Calculated properties

Within HSE06-D3//r2SCAN+rVV10, the TiCl$_{4}$ + chlorinated monoclinic HfO$_{2}$($\bar{1}$11) system with 2.3 terminal and 6.9 bridging Cl per nm² (intact molecule, surface coverage 0.76 nm^-2) (remark: not checked against measurements) is found to have an adsorption energy, negative when adsorption is favourable of -0.58 eV.